Computed values

Co3Pd2 in I4/mmm
functional: MACE-MPA-0 (machine-learned potential)
volume: 12.9 Å3/atom

monoclinic TaNbWS6 in Cm
functional: r2SCAN+D3(BJ)-ATM
remark: doubtful: the average over energy may be far from the value at the Fermi level itself, and can even change the other way
DOS near EF (about ±0.4 eV): 0.321 states/eV per atom

cubic W5Au3 in Im-3m
functional: EAM (force field)
volume: 16.9 Å3/atom

(101) tetragonal Bi2O2Se surface in I4/mmm, 3.7 Å film
functional: PBEsol
electron affinity: 3.44 eV

(001) orthorhombic Nb2MoSi6 surface in C222, 19.6 Å film
functional: optB86b-vdW
remark: doubtful: it includes the strain energy of another functional's geometry
surface formation energy: 2.43 J m⁻²

Ag3VO4 in P-1
functional: PBEsol
calculated largest energy gap near the Fermi level: 0.807 eV
calculated electronic gap between occupied and empty levels: 0.807 eV

rhombohedral MgS2 in R-3m
functional: vdW-DF-cx
remark: doubtful: it includes the strain energy of another functional's geometry
ΔEf: -1.03 eV/atom

rhombohedral BiSbSe3 in R3m, Ge incorporated on the Sb sublattice (GeSb), 1 in 7
functional: PBE+D3(BJ)
ΔE_sub: 0.45 eV